{"formula": "orthorhombic ScTiN", "sg": "Pnma, orthorhombic", "xc": "r2SCAN+D3(BJ)", "formation energy [eV per atom]": -1.42}
{"formula": "SnPt3S2Se6", "case": "neutral Se vacancy (site 6 of 6) in a sheet, 36-atom cell, from the pure elements", "xc": "r2SCAN+D3(BJ)", "formation energy [eV]": 2.22}
{"formula": "tetragonal Sc2RuPd", "sg": "P4/mmm, tetragonal", "case": "Nb_Sc center, site fraction 1/16", "xc": "r2SCAN+SOC", "substitution energy [eV]": 1.15}
{"formula": "orthorhombic K2ZnGe2O6", "sg": "C2221, orthorhombic", "xc": "r2SCAN+SOC", "calculated widest gap near the Fermi level [eV]": 3.597, "calculated gap between filled and empty levels [eV]": 3.597}
{"formula": "rhombohedral InAl3N4", "sg": "R3m, rhombohedral", "case": "Ga_Al center (site 1 of 3), site fraction 1/12", "xc": "GW (G₀W₀@r2SCAN)", "calculated widest gap near the Fermi level [eV]": 2.566, "calculated gap between filled and empty levels [eV]": 2.566}
{"formula": "tetragonal VCr2Mn", "sg": "I4/mmm, tetragonal", "case": "(100) facet, 10.0 Å thick", "xc": "PET-OMat-S (machine-learned potential)", "surface energy [J/m²]": 3.02}
{"formula": "C11b Cr2Al", "sg": "I4/mmm", "case": "V substituting for Cr, 1 in 18", "xc": "DFT-HSE06", "substitution energy [eV]": -1.23}
{"formula": "trigonal MoN (molybdenum mononitride)", "sg": "P3m1, trigonal", "case": "S_N center, site fraction 1/18", "xc": "DFT-r2SCAN", "density of states within about 0.4 eV of the Fermi level [states/eV per atom]": 0.529}
{"formula": "tetragonal Ti2Co", "sg": "I4/mmm, tetragonal", "xc": "DFT-PBEsol", "magnetic moment [μB per atom]": 0.07}
{"formula": "Sc4Pt2PdAg", "sg": "R-3m", "case": "Hf substituting for Sc (8-fold site), 1 in 16", "xc": "DFT-HSE06", "substitution energy [eV]": 0.63}
{"formula": "monoclinic CsH4AlO2F4", "sg": "C2/c, monoclinic", "case": "neutral V_H center (site 2 of 2), supercell size: 24 atoms", "xc": "DFT-r2SCAN", "net spin moment of the cell [μB]": 1}
{"formula": "BaPtAuBi2", "case": "slab model of the (100) surface, thickness ≈ 10 Å, indices referred to the ordered cell, Sb substituted for the outermost Bi", "xc": "DFT-r2SCAN", "work function [eV]": 3.72}
{"formula": "tetragonal FeCo3Ga2", "sg": "P4/mmm, tetragonal", "case": "(110) facet, 4.0 Å thick", "xc": "DFT-HSE06", "magnetic moment [μB per atom]": 1.34}
{"formula": "MnAl3", "case": "(100) film, about 9 Å thick, with Zn for the outermost Al", "xc": "DFT-PBEsol", "magnetic moment [μB per atom]": 0.24}
{"formula": "monoclinic KNbO3 (potassium metaniobate)", "sg": "Pm, monoclinic", "case": "As_Nb center, site fraction 1/8", "xc": "rev-vdW-DF2", "remark": "doubtful: it includes the strain energy of another functional's geometry", "substitution energy [eV]": 6.18}
{"formula": "rhombohedral Ba6RuOsN6O", "sg": "R3, rhombohedral", "xc": "DFT-r2SCAN", "remark": "doubtful: the cells may be in different spin or electronic states, so their differences needn't come from the stated change", "density of states within about 0.4 eV of the Fermi level [states/eV per atom]": 0.307, "spin polarisation near the Fermi level [%]": 79.66}